[HSE06] Mg4ZnCdSe6 in P1 (remark: doubtful: it includes the strain energy of another functional's geometry): energy of mixing from Mg2CdSe3 and Mg2ZnSe3 in the Cc structure = 2.631 meV/atom